Calculated properties

Calculations on SnSi₃C₄ [P4̄3m] with PBE yield a lattice constant a of 4.551 Å.

Calculations on CSiO4 [I41md] with r²SCAN yield a lattice constant a of 5.486 Å and a lattice constant c of 7.542 Å.

Calculations on Si substituting for P (site 9 of 10) in Ga₁₀AlInP₁₀As₂ [P1] (1 in 10) with PBEsol yield a lattice constant a of 7.700 Å, a lattice constant b of 7.915 Å, a lattice constant c of 10.38 Å, a mean distance from the doped site to its 4 nearest neighbours of 2.394 Å and a change in volume per atom of 0.563 %.

With rev-vdW-DF2, we obtain for Ta substituting for Mo in NbMoSe₂Te₂ [P6̄m2] (1 in 4) a lattice constant a of 3.505 Å, a lattice constant c of 13.30 Å, a mean distance from the doped site to its 6 nearest neighbours of 2.775 Å and a change in volume per atom of 1.068 %.

With PBE, we obtain for In substituting for Ir in RuIr intermetallic [R3̄m] (1 in 16) a lattice constant a of 2.721 Å, a lattice constant c of 13.39 Å, a mean distance from the doped site to its 12 nearest neighbours of 2.791 Å and a change in volume per atom of 1.225 %.

With PBE, we obtain for Hf substituting for Nb (site 2 of 3) in Nb4AsP3 [C2] (25% Hf) a lattice constant a of 4.812 Å, a lattice constant b of 11.72 Å, a lattice constant c of 4.810 Å, a mean distance from the doped site to its 6 nearest neighbours of 2.623 Å and a change in volume per atom of 3.462 %.

With r²SCAN, we obtain for beta-Sn₃N₄ [P6₃/m] a lattice constant a of 8.856 Å and a lattice constant c of 3.440 Å.

With r²SCAN+D3(BJ), we obtain for N substituting for S (next to 3 Hf) in HfSnS2Se2 [P3m1] (1 in 8) a lattice constant a of 3.671 Å, a lattice constant c of 12.32 Å, a mean distance from the doped site to its 3 nearest neighbours of 2.060 Å and a change in volume per atom of -1.881 %.

Calculations on the iron nickel germanide FeNiGe₂ [Pmn2₁] with PBEsol yield a lattice constant a of 3.081 Å, a lattice constant b of 5.446 Å, a lattice constant c of 6.099 Å, a density of 8.431 g/cm³, a mean distance to the nearest neighbour of 2.317 Å and a shortest distance between two atoms of 2.307 Å.

With PBE, we obtain for Bi substituting for P (next to 2 Al and 2 Ga) in indium gallium aluminum phosphide InGaAl₂P₄ [P4̄m2] (25% Bi) a lattice constant a of 4.123 Å, a lattice constant c of 11.71 Å, a mean distance from the doped site to its 4 nearest neighbours of 2.692 Å and a change in volume per atom of 12.34 %.

With PBE, we obtain for Ge substituting for P in InAlPSb [R3m] (1 in 7) a lattice constant a of 4.315 Å, a lattice constant c of 21.16 Å, a mean distance from the doped site to its 4 nearest neighbours of 2.588 Å and a change in volume per atom of 0.887 %.

With r²SCAN, we obtain for B substituting for C in wurtzite SiC (1 in 24) a lattice constant a of 3.083 Å, a lattice constant c of 5.070 Å, a mean distance from the doped site to its 4 nearest neighbours of 1.932 Å and a change in volume per atom of 0.996 %.